First-principles data

## BaAg in Pnma
r2SCAN+rVV10 results
plasma frequency along a: 2.30 eV
plasma frequency along b: 2.79 eV
plasma frequency along c: 2.46 eV
highest plasma frequency of any direction: 2.79 eV